amorphous InGaZnO4 of low density (5.24 g/cm³), Zn atom (neighbours O at 1.87, 1.88 and 1.92 Å; nearest metal In at 3.02 Å; 2.2 Å from the defect) at an O vacancy (charge +2; the missing O was bonded to 1 In, 1 Ga and 1 Zn; nearest metals In at 2.2 Å, Zn at 2.2 Å, Ga at 2.8 Å, Zn at 3.1 Å and In at 3.5 Å)
functional: HSE06 on r²SCAN geometries
remark: such values missed their lab check; a learned potential made the glass; includes a lasting rearrangement of the glass
QCC C_Q for Zn-67: 48.4 MHz
η (EFG): 0.52